At the r2SCAN meta-GGA level, a slab cut parallel to the (100) plane of TiNbO$_4$ (~10 Å thick ({110} of the parent tetragonal lattice), outermost O replaced by Se) shows an average DOS within approximately ±0.2 eV of the Fermi level of 0.356 states/eV per atom, an electron spin polarization in an energy window around E$_F$ of 50.97 % and a maximum atom-resolved spin moment of 0.759 μB.

At the DFT (PBEsol) level, Rh (111) (4.4 Å thin film) (remark: doubtful) shows an average DOS within approximately ±0.2 eV of the Fermi level of 1.861 states/eV per atom.

At the r2SCAN meta-GGA level, PtCuAl$_4$ (110) (space group Cmme) (6.7 Å thin film) shows an average DOS within approximately ±0.2 eV of the Fermi level of 0.440 states/eV per atom.

At the DFT (PBEsol) level, Zr$_2$TiN$_3$ (001) (space group I4/mmm) (20.3 Å thin film) shows an average DOS within approximately ±0.2 eV of the Fermi level of 0.357 states/eV per atom.

At the DFT-LDA level, a free-standing 2D crystal of ordered SnS$_{0.5}$SeTe$_{0.5}$ (space group Pm) (1-layer) shows an average DOS within approximately ±0.2 eV of the Fermi level of 0.154 states/eV per atom.

According to DFT (PBEsol), MoFe (010) (space group Cmme) (4.2 Å thin film) has an average DOS within approximately ±0.2 eV of the Fermi level of 1.098 states/eV per atom, an electron spin polarization in an energy window around E$_F$ of -27.66 % and a maximum atom-resolved spin moment of 2.386 μB.

At the DFT (PBEsol) level, CoAl (11$\bar{2}$0) (space group R$\bar{3}$m) (8.1 Å thin film) shows an average DOS within approximately ±0.2 eV of the Fermi level of 0.937 states/eV per atom, an electron spin polarization in an energy window around E$_F$ of -44.44 % and a maximum atom-resolved spin moment of 1.116 μB.

According to DFT-LDA, CoNiB$_2$ (010) (space group Amm2) (4.4 Å thin film) has an average DOS within approximately ±0.2 eV of the Fermi level of 0.692 states/eV per atom.

According to DFT (PBE), the (100) surface of IrCoNiSi6 (space group I4mm) (7.7 Å film) has an average DOS within approximately ±0.2 eV of the Fermi level of 0.309 states/eV per atom.

According to DFT (PBEsol), rock-salt TiC (001) (space group Fm$\bar{3}$m) (6.4 Å thin film) has an average DOS within approximately ±0.2 eV of the Fermi level of 0.194 states/eV per atom.

At the DFT (PBE) level, the (110) surface of L10 NiCu (space group P4/mmm) (10.6 Å film) (remark: doubtful) shows an average DOS within approximately ±0.2 eV of the Fermi level of 1.428 states/eV per atom.

According to DFT-LDA, ordered CuSe$_{0.5}$Te$_{0.5}$ (space group Pmm2) has an average DOS within approximately ±0.2 eV of the Fermi level of 0.439 states/eV per atom and a mean Fermi velocity ⟨v$_F$⟩ of 5.263 10⁵ m/s.

At the PBE+D3(BJ) level, a free-standing 2D crystal of TiSTe (space group P3m1) (thickness of 3 layers) shows an average DOS within approximately ±0.2 eV of the Fermi level of 0.442 states/eV per atom.

At the optB88-vdW level, PtAs$_2$ (001) (space group C2/m) (22.1 Å thin film) shows an average DOS within approximately ±0.2 eV of the Fermi level of 0.388 states/eV per atom.

According to DFT-LDA, rutile VO$_2$ has an average DOS within approximately ±0.2 eV of the Fermi level of 0.538 states/eV per atom, an electron spin polarization in an energy window around E$_F$ of 88.39 % and a maximum atom-resolved spin moment of 1.132 μB.

At the DFT (PBEsol) level, the (001) surface of MoO2 (space group Fd-3m) (6.1 Å film) shows an average DOS within approximately ±0.2 eV of the Fermi level of 0.354 states/eV per atom.

According to DFT (PBEsol), B20-type MnGe (remark: doubtful) has an average DOS within approximately ±0.2 eV of the Fermi level of 0.715 states/eV per atom.

According to DFT (PBE), MoRuN2 (space group Pnnm) has an average DOS within approximately ±0.2 eV of the Fermi level of 0.776 states/eV per atom.

At the DFT (PBE) level, MnP-type RhGe (001) (9.7 Å thin film) shows an average DOS within approximately ±0.2 eV of the Fermi level of 0.545 states/eV per atom.

According to DFT (PBE), hcp Lu (0001) (13.4 Å thin film) has an average DOS within approximately ±0.2 eV of the Fermi level of 2.022 states/eV per atom.

According to DFT (PBEsol), FePd (space group R$\bar{3}$m) has an average DOS within approximately ±0.2 eV of the Fermi level of 0.853 states/eV per atom, a mean Fermi velocity ⟨v$_F$⟩ of 3.925 10⁵ m/s, an electron spin polarization in an energy window around E$_F$ of -66.73 % and a maximum atom-resolved spin moment of 2.937 μB. As measured, FePd (CuAuI type, P4/mmm) has an ordered moment of 2.85 μB (for Fe).

At the LDA (VWN) level, 2H-TaS$_2$ shows an average DOS within approximately ±0.2 eV of the Fermi level of 0.766 states/eV per atom.

According to revPBE, ordered W$_{0.5}$Mo$_{0.5}$ (space group Cmmm) has an average DOS within approximately ±0.2 eV of the Fermi level of 0.528 states/eV per atom and a mean Fermi velocity ⟨v$_F$⟩ of 7.842 10⁵ m/s.

According to PW91, SnGe$_4$Si (space group P3m1) (remark: doubtful) has an average DOS within approximately ±0.2 eV of the Fermi level of 0.045 states/eV per atom.

According to DFT (PBEsol), ordered In$_{0.8}$Ga$_{0.2}$Te (100) (space group C2/m) (12.4 Å thin film) has an average DOS within approximately ±0.2 eV of the Fermi level of 0.381 states/eV per atom.

At the DFT (PBEsol) level, Ta$_2$Co (101) (space group I4/mcm) (7.6 Å thin film) shows an average DOS within approximately ±0.2 eV of the Fermi level of 1.120 states/eV per atom.

According to DFT (PBE), WPb2 (space group P6222) has an average DOS within approximately ±0.2 eV of the Fermi level of 0.706 states/eV per atom.

According to DFT (PBEsol), C49 TiSi$_2$ (001) (7.1 Å thin film) has an average DOS within approximately ±0.2 eV of the Fermi level of 0.453 states/eV per atom.

According to WC, TiSi (010) (space group Cmmm) (6.3 Å thin film) has an average DOS within approximately ±0.2 eV of the Fermi level of 0.749 states/eV per atom.

At the DFT (PBE) level, a slab cut parallel to the (001) plane of GaAl$_2$ (approx. thickness: 9 Å, orientation: {111} (parent cubic basis), substitution: Cd for outermost Al) shows an average DOS within approximately ±0.2 eV of the Fermi level of 0.361 states/eV per atom.

At the r2SCAN meta-GGA level, Mo$_3$Ag$_2$ (100) (space group C2/m) (20.4 Å thin film) shows an average DOS within approximately ±0.2 eV of the Fermi level of 0.647 states/eV per atom.

According to DFT (PBEsol), NiFe (001) (space group Pmma) (17.2 Å thin film) has an average DOS within approximately ±0.2 eV of the Fermi level of 0.827 states/eV per atom, an electron spin polarization in an energy window around E$_F$ of -49.90 % and a maximum atom-resolved spin moment of 2.790 μB.